DFT results

With LAK on r2SCAN geometries, we obtain for an O atom (bonded to 1 In, 2 Ga and 1 Zn; 2.90 Å from the defect) at an O vacancy holding two H (charge +2; as one H on metal and a hydroxyl; the missing O was bonded to 2 In, 1 Ga and 1 Zn; nearest metals In at 2.0 Å, Zn at 2.1 Å, Ga at 2.3 Å, In at 2.8 Å and Zn at 3.2 Å) in InGaZnO₄ in the amorphous phase (remark: such values missed their lab check; a learned potential made the glass) a quadrupole coupling C_Q of ¹⁷O of -2.49 MHz.